Simulation summary

Formula; Case; Functional; Remark; Result
H2O on mono-Cl-terminated Ge(100)-(2×1), both dimer atoms carrying one Cl each; molecularly adsorbed at 0.78 per nm²; RPBE-D3//r2SCAN+rVV10; not checked against measurements; adsorption energy (negative if bound) -0.42 eV
surface-bound MoF3 on (10-11)-oriented hexagonal MoSi2 with silicon termination; -; rev-vdW-DF2; "this method missed its lab check; the surface itself rearranges; a bond is so stretched that an adsorbate may be little more than its pieces; some starts fell apart, so it may be short-lived"; "adsorption energy E_ads (negative = bound) -3.85 eV; formation energy referenced to solid Mo and gas-phase HF and H2 -2.34 eV"
AlCl3 adsorbed on bare AlN(10-10); coverage 1.08 per nm², intact; rev-vdW-DF2//r2SCAN+rVV10; "not checked against measurements; counts from the monomer, though the vapour can be largely dimers; at best metastable, as a reacted form is lower in r2SCAN+rVV10"; adsorption energy (negative if bound) -3.97 eV
Al(CH3)F2 adsorbate on Mo(111); -; optB88-vdW//rev-vdW-DF2; the same calculation in rev-vdW-DF2 missed its lab check; "adsorption energy E_ads (negative = bound) -2.94 eV; formation energy relative to Al(s), CH4(g), HF(g) and H2(g) -5.29 eV"